Task: estimate the r2SCAN result for Cd3MgS2Se2 (space group Cmmm) (-0.5% uniaxial strain along [010]).
Answer: longest center-to-vertex distance in the Mg coordination polyhedron 2.748 Å and average transverse strain 0.143 %

Task: estimate the r2SCAN result for MgV2O5 (space group Cmcm) (at 6 GPa).
Answer: longest center-to-vertex distance in the Mg coordination polyhedron 2.211 Å and relative volume variation -4.828 %

Q: What does r2SCAN give for Mg4TeSeS10 (space group P-1, #2) (at 3 GPa)?
A: The longest center-to-vertex distance in the Mg coordination polyhedron is 3.075 Å and the relative volume variation is -5.522 %.

Task: estimate the HSE06 result for wurtz-stannite MgCu2SiS4 ((001)-plane biaxial strain: +1%).
Answer: longest center-to-vertex distance in the Mg coordination polyhedron 2.491 Å

Task: estimate the PBEsol result for inverse spinel Mg2TiO4 (space group Imma, #74) ((010)-plane biaxial strain: +1.5%).
Answer: longest center-to-vertex distance in the Mg coordination polyhedron 2.136 Å and strain perpendicular to the (010) plane -0.826 %

Q: What does HSE06 give for MgHg2STe2 (space group Cm, #8) (at 1.5 GPa)?
A: The longest center-to-vertex distance in the Mg coordination polyhedron is 2.408 Å and the relative volume variation is -3.147 %.

Task: estimate the r2SCAN result for Mg2Ta2O7 (space group C2/m) (-1% uniaxial strain along [100]).
Answer: longest center-to-vertex distance in the Mg coordination polyhedron 2.256 Å and average transverse strain 0.480 %

Task: estimate the HSE06 result for Mg3Zn3S5Se (space group P1, #1) ([100] axis strained uniaxially by +1.2%).
Answer: longest center-to-vertex distance in the Mg coordination polyhedron 2.568 Å and average transverse strain -0.391 %